CuSnO3 (copper stannate) (space group R-3) by DFT (r2SCAN) -> ρ_calc 6.763 g/cc, mean NN distance 2.046 Å, lattice parameter a 5.299 Å, average distance from Cu to its 6 nearest neighbors 2.124 Å
In4Sn4BiSb3 (space group P-43m) by DFT (r2SCAN) -> ρ_calc 6.400 g/cc, mean NN distance 3.144 Å, lattice parameter a 7.314 Å, average distance from Bi to its 4 nearest neighbors 3.239 Å, average distance from Sb to its 4 nearest neighbors 3.144 Å
Nb3Mo2CrC4N2 (space group C2/m) by DFT-PBEsol (remark: not the ground state; doubtful) -> ρ_calc 8.009 g/cc, mean NN distance 2.155 Å, lattice parameter a 12.35 Å, unit-cell parameter b 2.915 Å, length of lattice vector c 7.559 Å, cell angle beta (conventional cell) 114.1 degrees
La4PtAu2Pb (space group Cm) by DFT (r2SCAN) -> ρ_calc 9.777 g/cc, mean NN distance 3.084 Å, lattice parameter a 8.470 Å, unit-cell parameter b 9.376 Å, length of lattice vector c 12.25 Å, cell angle beta (conventional cell) 109.3 degrees
BaSr2Mg2As4 (space group C2/m) by DFT (r2SCAN) -> ρ_calc 4.396 g/cc, mean NN distance 2.818 Å, lattice parameter a 16.76 Å, unit-cell parameter b 4.415 Å, length of lattice vector c 7.340 Å, cell angle beta (conventional cell) 113.2 degrees
Sc3UCo6Ge2 (space group P3m1) by DFT-PBEsol -> ρ_calc 8.829 g/cc, mean NN distance 2.497 Å, lattice parameter a 5.011 Å, length of lattice vector c 7.541 Å, average distance from U to its 16 nearest neighbors 2.885 Å, average distance from Sc to its 16 nearest neighbors 2.893 Å
ZnCd3Hg2S6 (space group P1) by hybrid DFT (HSE06) -> ρ_calc 5.598 g/cc, mean NN distance 2.468 Å, lattice parameter a 6.717 Å, unit-cell parameter b 7.126 Å, length of lattice vector c 7.128 Å, average distance from Cd to its 4 nearest neighbors 2.544 Å
Y8ON3 (space group C222) by DFT (r2SCAN) -> ρ_calc 5.152 g/cc, mean NN distance 2.403 Å, lattice parameter a 6.792 Å, unit-cell parameter b 10.75 Å, length of lattice vector c 6.794 Å, average distance from O to its 6 nearest neighbors 2.458 Å